DFT results

According to r²SCAN, the Hf-Ir-Al compound HfIr4Al3 (P4/mmm) has a 11 component of the elastic stiffness tensor in Voigt notation of 376 GPa, a 12 component of the elastic stiffness tensor in Voigt notation of 169 GPa, a 13 component of the elastic stiffness tensor in Voigt notation of 185 GPa, a 33 component of the elastic stiffness tensor in Voigt notation of 344 GPa, a 44 component of the elastic stiffness tensor in Voigt notation of 115 GPa and a 66 component of the elastic stiffness tensor in Voigt notation of 179 GPa.
According to r²SCAN, double perovskite LiBa2ReO6 (Fm-3m) has a 11 component of the elastic stiffness tensor in Voigt notation of 133 GPa, a 12 component of the elastic stiffness tensor in Voigt notation of 75.0 GPa and a 44 component of the elastic stiffness tensor in Voigt notation of 69.3 GPa.
At the r²SCAN+U level, CaMnP4O12 (C2/c) shows a 11 component of the elastic stiffness tensor in Voigt notation of 74.6 GPa, a 12 component of the elastic stiffness tensor in Voigt notation of 30.2 GPa, a 13 component of the elastic stiffness tensor in Voigt notation of 28.7 GPa, a 22 component of the elastic stiffness tensor in Voigt notation of 110 GPa, a 23 component of the elastic stiffness tensor in Voigt notation of 51.3 GPa and a 33 component of the elastic stiffness tensor in Voigt notation of 64.0 GPa.
According to r²SCAN+rVV10, ordered Rb0.5K0.5FeS2 (C2) has a 46 component of the elastic stiffness tensor in Voigt notation of -2.7 GPa.
At the r²SCAN level, the V-Pd-Au compound VPd5Au4 (P4/mmm) shows a 11 component of the elastic stiffness tensor in Voigt notation of 242 GPa, a 12 component of the elastic stiffness tensor in Voigt notation of 113 GPa, a 13 component of the elastic stiffness tensor in Voigt notation of 150 GPa, a 33 component of the elastic stiffness tensor in Voigt notation of 209 GPa, a 44 component of the elastic stiffness tensor in Voigt notation of 66.9 GPa and a 66 component of the elastic stiffness tensor in Voigt notation of 28.1 GPa.
At the r²SCAN level, Ti4SnC3 (titanium tin carbide) (P6_3/mmc) shows a 11 component of the elastic stiffness tensor in Voigt notation of 394 GPa, a 12 component of the elastic stiffness tensor in Voigt notation of 95.8 GPa, a 13 component of the elastic stiffness tensor in Voigt notation of 89.3 GPa, a 33 component of the elastic stiffness tensor in Voigt notation of 342 GPa and a 44 component of the elastic stiffness tensor in Voigt notation of 127 GPa.
According to r²SCAN, the Ti-Co-Al compound TiCoAl2 (P4/mmm) has a 11 component of the elastic stiffness tensor in Voigt notation of 232 GPa, a 12 component of the elastic stiffness tensor in Voigt notation of 71.1 GPa, a 13 component of the elastic stiffness tensor in Voigt notation of 93.5 GPa, a 33 component of the elastic stiffness tensor in Voigt notation of 176 GPa, a 44 component of the elastic stiffness tensor in Voigt notation of 131 GPa and a 66 component of the elastic stiffness tensor in Voigt notation of 102 GPa.
At the r²SCAN level, Y10Al3Sb3 (yttrium aluminum antimonide) (P-62m) shows a 11 component of the elastic stiffness tensor in Voigt notation of 137 GPa, a 12 component of the elastic stiffness tensor in Voigt notation of 39.5 GPa, a 13 component of the elastic stiffness tensor in Voigt notation of 30.1 GPa, a 33 component of the elastic stiffness tensor in Voigt notation of 105 GPa and a 44 component of the elastic stiffness tensor in Voigt notation of 43.2 GPa.